DFT results

PBE+D3 gives ordered Sn$_{0.5}$Si$_{0.5}$C in Cm (remark: doubtful: it includes the strain energy of another functional's geometry) a mixing enthalpy with respect to P63mc SiC and P63mc SnC of 41.38 meV atom⁻¹.